When a surface O atom (bonded to H, and to C of the adsorbate; accepting an H bond from O, donating an H bond to O; 0.5 Å above the adsorbate-free surface's top heavy atom) beside reacted CF2 (turned into CHF2O (with OH from the slab, on Si)) on α-cristobalite SiO2(101) surface with 4.9 single silanol groups per nm² (surface concentration Γ = 0.61 nm⁻²) is calculated with r2SCAN on r2SCAN+rVV10 geometries (remark: other products may be lower), the net Bader charge of the oxygen atom in the ground state is -1.27 e and the atoms-in-molecules (AIM) charge on O with the core vacancy present and its charge counted is -0.76 e.
When P on Si's site in HfSiO4 [I41/amd] (charge +1, atom: O with 1 P at 1.54 Å and 2 Hf at 2.21 to 2.35 Å, 1.5 Å from the defect) is calculated with r2SCAN meta-GGA, the net Bader charge on O in the ground state is -1.48 e and the shift in the QTAIM atomic charge of O from its value in the defect-free crystal is 0.00 e.
When the aluminum-vacancy pair (Al_Zr–V_O) in monoclinic ZrO2 [P21/c] (charge -1, on the O site with 4 Zr at 2.15 to 2.27 Å, atom: O with 1 Al at 1.99 Å and 3 Zr at 2.16 to 2.56 Å, 2.0 Å from the defect) is calculated with r2SCAN meta-GGA (remark: the vacancy's electrons may be shared out unevenly), the net Bader charge on O in the ground state is -1.47 e and the shift in the QTAIM atomic charge of O from its value in the defect-free crystal is -0.11 e.
We ran r2SCAN on r2SCAN+rVV10 geometries on a surface O atom (bonded to 3 Hf; 3.4 Å below the surface's top heavy atom; one of 6 alike) of amorphous HfO2 with 6.7 OH per nm² (remark: one small patch, and a learned potential made the glass) and found that its net Bader charge of the oxygen atom in the ground state is -1.30 e, its atoms-in-molecules (AIM) charge on O with the core vacancy present and its charge counted is -0.79 e and its range (max − min) of O 1s shifts over like atoms in the initial-state approximation is 0.44 eV.
We ran r2SCAN meta-GGA on Mg on Zn's site next to interstitial H in wurtzite ZnO [P63mc] (charge +1, atom: O with 1 H at 0.97 Å, 1 Mg at 2.00 Å and 2 Zn at 2.06 to 2.07 Å, 1.0 Å from the defect) and found that its net Bader charge on O in the ground state is -1.33 e and its shift in the QTAIM atomic charge of O from its value in the defect-free crystal is -0.06 e.
We ran r2SCAN on r2SCAN+rVV10 geometries on a surface O atom (bonded to H and 2 Al; donating an H bond to O; 2.5 Å below the adsorbate-free surface's top heavy atom) beside intact adsorbed SiH2 on amorphous Al2O3 with 7.2 OH per nm² (coverage 0.90 per nm²) (remark: one small patch, and a learned potential made the glass; the surface is metastable, as it has a lower form; at best metastable, as a reacted form is lower; a bond of the surface opens) and found that its net Bader charge of the oxygen atom in the ground state is -1.59 e and its atoms-in-molecules (AIM) charge on O with the core vacancy present and its charge counted is -0.94 e.
When an O atom (in C4H10AlO; bonded to C and Al, and to Ru of the surface) of reacted AlMe2(OiPr) (split into C4H10AlO (on Ru) and CH3 (on Ru)) on bare (0001)-oriented ruthenium surface (surface concentration Γ = 0.99 nm⁻²) is calculated with r2SCAN on r2SCAN+rVV10 geometries (remark: other products may be lower), the net Bader charge of the oxygen atom in the ground state is -1.32 e, the atoms-in-molecules (AIM) charge on O with the core vacancy present and its charge counted is -0.81 e and the screening electrons gained by the adsorbate with the core hole (Bader count, which overstates charge transfer) is 0.58.
We ran r2SCAN on r2SCAN+rVV10 geometries on a surface O atom (bonded to O and 2 Ga; 2.4 Å below the adsorbate-free surface's top heavy atom; one of 2 alike) beside reacted XeF2 (split into Xe (on Zn) and 2 × F (on Ga)) on pristine surface of amorphous InGaZnO4 (surface concentration Γ = 0.86 nm⁻²) (remark: one small patch, and a learned potential made the glass; other products may be lower) and found that its net Bader charge of the oxygen atom in the ground state is -0.71 e and its range (max − min) of O 1s shifts over like atoms in the initial-state approximation is 0.06 eV.